First-principles data

crystal, symmetry, system, method, remark, result
monoclinic ZrSn3Se8, P2/m, -, rev-vdW-DF2, doubtful: it includes the strain energy of another functional's geometry, heat of formation -0.5 eV atom⁻¹
trigonal CaCdO2, P3121, -, hybrid DFT (HSE06), -, lowest optical-branch frequency at the BZ center (negative for an imaginary mode) 55.82 cm^-1
tetragonal Zn2GeSiN4, I-42m, -, DFT (PBEsol), -, bulk elastic modulus 201 GPa
tetragonal Cu2STe, P-4m2, -, MACE-MPA-0 (machine-learned potential), -, mean atomic volume 21 Å^3/atom
hexagonal KSrSb, P63/mmc, -, DFT (PBEsol), -, elastic stiffness constant C13 12.92 GPa; elastic stiffness constant C33 43.64 GPa; elastic stiffness constant C44 20.61 GPa; Poisson's ratio (Voigt–Reuss–Hill average) 0.232; longitudinal acoustic velocity (polycrystalline average) 3.536 km s⁻¹; polycrystalline transverse sound velocity 2.090 km s⁻¹
tetragonal TaPd, P4/nmm, -1.5% (001) biaxial strain, PET-OMat-S (machine-learned potential), without LO-TO splitting, highest optical phonon frequency at Γ 202 cm^-1
cubic Al4N3P, P-43m, -, vdW-DF-cx, -, VRH shear modulus G 79.62 GPa; VRH-averaged elastic modulus E 202.4 GPa; elastic stiffness constant C11 211.5 GPa; elastic stiffness constant C12 115.0 GPa; elastic stiffness constant C44 111.3 GPa; Poisson's ratio (Voigt–Reuss–Hill average) 0.271
rhombohedral HfMnCu3Zn, R3m, -, DFT-LDA, not the ground state, density of states N(E) averaged over approximately EF ± 0.4 eV 0.841 states/eV per atom; spin polarization around the Fermi energy -47.59 %; maximum site-projected spin moment 2.435 Bohr magnetons